Compound, Symmetry, Case, Functional, Result, experiment
LaAl(BO3)2, "C2, No. 5", without spin polarization, r2SCAN+rVV10, density 4.01 g/cm³; cohesive energy 6.87 eV/atom, -
V5O11, "P-1, No. 2", -, r2SCAN+U, density 3.52 g/cm³; energy above competing phases 25 meV/atom, -
ZnBe3O4, P63mc, -, r2SCAN, density 4.07 g/cm³; cohesive energy 5.60 eV/atom, -
TiCoBi, "F-43m, No. 216", -, r2SCAN+rVV10, density 9.88 g/cm³; energy above competing phases -17 meV/atom; cohesive energy 4.44 eV/atom, -
LiScSnO4, "Imma, No. 74", -, r2SCAN, density 4.54 g/cm³; energy above competing phases 58 meV/atom; cohesive energy 5.49 eV/atom, -
V6GaP, "Pm-3, No. 200", -, PBE, density 6.48 g/cm³; energy above competing phases 24 meV/atom; cohesive energy 5.20 eV/atom; states at Fermi level 1.59 per eV per atom, -
CuAu2RhO4, R-3m, -, r2SCAN, density 10.50 g/cm³; energy above competing phases 71 meV/atom; states at Fermi level 0.65 per eV per atom, -
SnSb3, "R-3m, No. 166", -, r2SCAN, density 6.51 g/cm³; energy above competing phases 9 meV/atom; cohesive energy 2.72 eV/atom; states at Fermi level 0.27 per eV per atom, -
Ba(OH)2, "Cc, No. 9", -, r2SCAN, density 4.62 g/cm³; energy above competing phases 23 meV/atom; cohesive energy 4.39 eV/atom, Ba(OH)2 (rhombic): density = 4.5 g/cm³ (293 K)
RbZnScTe3, "Cmcm, No. 63", -, r2SCAN+rVV10, density 5.04 g/cm³; energy above competing phases -13 meV/atom; cohesive energy 3.55 eV/atom, -
ThCu2Ge2, "I4/mmm, No. 139", -, r2SCAN, density 9.55 g/cm³; energy above competing phases -48 meV/atom; cohesive energy 4.81 eV/atom; states at Fermi level 0.31 per eV per atom, -
CsIrSe2, "R-3m, No. 166", -, r2SCAN, density 7.86 g/cm³; energy above competing phases 22 meV/atom; cohesive energy 3.94 eV/atom, -